DFT results

## tetragonal ordered In₀.₅Al₀.₅P in P4̄m2, interstitial magnesium atom
r2SCAN results
QTAIM charge of the Mg atom with the defect in the +2 charge state: 1.64 e

## cubic ordered AlSb₀.₁₂₅As₀.₈₇₅ in F4̄3m, interstitial magnesium atom, ordered alloy
r2SCAN results
QTAIM charge of the Mg atom with the defect in the +2 charge state: 1.63 e

## MgF₂ (110), top Mg atom (originally bonded to 5 F) carrying 2 SCH3 (the surface has 2 F fewer), 1.58 nm² slab cell
r²SCAN+rVV10 results
remark: a state may be metastable
Bader atomic charge of Mg: 1.76 e
sum of the Bader charges of the ligands: -1.58 e
outward displacement of the Mg atom: 0.15 angstrom
length of the shortest bond between Mg and a surface atom: 1.95 angstrom
remaining back-bond count of the Mg atom to the surface: 4